DFT results

Calculations on a single Cu impurity in phosphosilicate glass at 1 P : 8 Si (Fermi energy at midgap) with r²SCAN (remark: not checked against measurements; the glass is a bond-switching model) yield an energetically favoured charge state of 1 e.
With r²SCAN + one-dimensional multiphonon theory with HSE06 coupling, we obtain for Te on O's site in beta-Ga2O3 in C2/m (on the O site with 3 Ga neighbours at a mean 1.91 Å, net spin 0 μB at charge +2 and 1 μB at charge +1) (remark: a lower electronic state was found; one charge is never the lowest (negative U); the host also self-traps holes; the repulsion is overstated; depends on where the coupling is taken; such values missed their lab check badly, and real capture can be far faster) a σ_p (direct multiphonon, 300 K, q = +1) of 3.1e-19 cm².
With transition-state theory on HSE06-D3(BJ)//r²SCAN+rVV10, we obtain for the reaction [CH3O3S]* + MoCl5 → Cl* + [CH3O3S]MoCl4 at a full inhibitor layer of methanesulfonic acid (bound by MeSO3H + OH* → CH3SO3* + H2O; 3.4 per nm²) on amorphous SiO2 with 4.1×10¹⁴ OH/cm² (lateral cell area 1.45 nm², under 10 Pa of gas) (remark: not checked against measurements; one patch of a glass that a learned potential made; the slab has a lower form; with estimated vibrations) a log10[k_des(product) (s⁻¹)] at 400 °C of 12.4.
With RPBE ΔSCF on r²SCAN+rVV10 geometries, we obtain for a surface Co atom (bonded to 7 Si, and to C of the adsorbate; 0.4 Å below the adsorbate-free surface's top heavy atom) beside reacted acetic acid (split into C2H3O (on Co and Si) and OH (on Si)) on clean Si-Co-Si trilayer-terminated CoSi2(111) (θ = 0.91 nm⁻²) (remark: its lab check passed, but had no case like this; other products may be lower) a Co 2p3/2 binding energy shift relative to the substrate peak of 0.37 eV.
Calculations on LuNi2Ge2 in I4/mmm, #139 with LAK (remark: not checked against measurements) yield a Sharvin conductance per unit area through the (001) plane of 0.774 ×10¹⁵ S/m², a Sharvin conductance per unit area through the (100) plane of 0.645 ×10¹⁵ S/m², a Sharvin conductance per unit area through the (110) plane of 0.623 ×10¹⁵ S/m², a Sharvin conductance per unit area through the (101) plane of 0.687 ×10¹⁵ S/m², a Sharvin conductance per unit area through the (111) plane of 0.646 ×10¹⁵ S/m² and a mean ballistic G/A, averaged over all planes of 0.702 ×10¹⁵ S/m².
Calculations on an O atom (bonded to 2 In and 2 Zn; 3.04 Å from the defect) at interstitial H (charge -1; as H on metal; nearest metals Zn at 1.7 Å, Zn at 1.8 Å, In at 2.1 Å, Zn at 3.1 Å and Zn at 3.7 Å) in amorphous indium zinc oxide with an atomic In:Zn ratio of 1:2 with r²SCAN (remark: such values missed their lab check; a learned potential made the glass; usually not the lowest form at this charge) yield a ¹⁷O quadrupole coupling constant (C_Q) of 3.42 MHz and an electric field gradient asymmetry parameter of 0.67.
With RPBE//rev-vdW-DF2, we obtain for MoF adsorbed on Si-terminated Mo5Si3(110) (remark: the same calculation in rev-vdW-DF2 missed its lab check) a formation energy relative to Mo(s), HF(g) and H2(g) of -0.43 eV.
Calculations on a Ga atom (bonded to 4 O; 3.64 Å from the defect) at an O vacancy holding one H (charge -1; as H on metal; the missing O was bonded to 2 Ga and 2 Zn; nearest metals Ga at 1.3 Å, Zn at 1.8 Å, Zn at 2.1 Å, Zn at 3.2 Å and Zn at 3.4 Å) in amorphous gallium zinc oxide with an atomic Ga:Zn ratio of 1:1 with r²SCAN (remark: such values missed their lab check; a learned potential made the glass; metals trap two of the electrons, and in HSE06 such forms are almost never as stable as charge +1) yield a gallium-71 quadrupolar coupling C_Q of -16.9 MHz and an electric field gradient asymmetry parameter of 0.86.
With PBEsol at r²SCAN's lattice, we obtain for the (H_i + Mg_Zn) complex in ZnO (charge +1, Cs symmetry, local vibrational mode: the highest of 7 found about its light atoms, mainly a stretch of O-H) a ν_harm of 3534 cm⁻¹.
With LDA, we obtain for gadolinium-doped wurtzite GaN (4.17% of cation sites) (zero pressure, single Ga46Gd2N48 SQS realization, lowest switching path found with all atoms free to move independently, 48 f.u.) (remark: not checked against measurements) a polarisation switching barrier of 112.7 meV per formula unit.
With transition-state theory on r²SCAN+rVV10, we obtain for the reaction In-O + H2O → In-OH + H-O of one molecule with one In-O bond in vitreous InGaZnO4 (at one 2.09 Å bond picked as typical, with the attacked In bonded to 5 O, and the leaving O to 1 Ga, 1 Zn and 1 In at angles of 102° and 137° to the bond) (remark: not checked against measurements; a learned potential made the glass; other bonds change too; may be several orders of magnitude too high; the search is unsure in glasses with a metal; includes the molecule's move from another atom, where it may react more easily; rough, as the saddle's unstable mode wasn't resolved; the attacked bond doesn't fully break; no tunnelling or back reaction) a log10 of the rate constant in s⁻¹ from the pre-reaction complex at 25 °C of -12.2.
Calculations on the jump of one host Zr atom into a neighboring Zr vacancy in ZrAl in Cmcm, #63 (d = 3.37 Å, Δ(x, y, z) = (1, 0, 0) in fractional coordinates) with r²SCAN (remark: not checked against measurements) yield a forward hop barrier of 2.55 eV.
Calculations on the reaction N(CH3)2* + HI* → HN(CH3)2* + I* on W(110) with harmonic transition-state theory on r²SCAN+rVV10//rev-vdW-DF2 (remark: the same calculation in rev-vdW-DF2 missed its lab check on barriers) yield a log₁₀(k_1/s⁻¹), forward step, per site with θ = 1 for each adsorbed reactant, T = 200 °C of 7.4, a log₁₀(k_1/s⁻¹), forward step, per site with θ = 1 for each adsorbed reactant, T = 300 °C of 8.4, a log₁₀(k_1/s⁻¹), forward step, per site with θ = 1 for each adsorbed reactant, T = 400 °C of 9.1 and a log10(k_rev/s⁻¹) at 300 °C, per site at unit coverages of -5.4.
Calculations on CH3 adsorbed on Ni(111) (0.85 nm² surface supercell) with rev-vdW-DF2 (remark: the surface itself rearranges; a forced packing, past saturation) yield an eΦ at an adsorbate coverage of 11.8 per nm² of 4.28 eV and an adsorbate Bader charge, averaged over the adlayer, at 11.8 adsorbates/nm² of -0.26 e.
Calculations on an O atom (neighbours Ga at 1.80 Å (which has 4 O), In at 2.13 Å (5 O), In at 2.15 Å (5 O); 3.21 Å from the defect) at an O vacancy (charge +1; the missing O was bonded to 3 In and 1 Zn; nearest metals Zn at 1.8 Å, In at 2.1 Å, In at 2.2 Å, In at 2.8 Å and Zn at 3.0 Å) in a-InGaZnO (In:Ga:Zn = 5:1:3) with r²SCAN (remark: a learned potential made the glass; it may ionize in a larger cell; this form is never the stable one in HSE06) yield a l = 0 component of the spin population in the atom's PAW augmentation sphere of 0.007 electrons and a p-projected spin density integrated over the atomic PAW sphere of 0.027 electrons.
Calculations on a-In-Ga-O (In:Ga = 3:1) containing an H_i defect with HSE06 (remark: a learned potential made the glass; not checked against measurements; the RPA puts such levels lower in energy) yield a between-sample standard deviation of the +1/-1 thermodynamic transition level, with each charge state at its energetically most favorable site and the -1 state restricted to the hydride of 0.14 eV.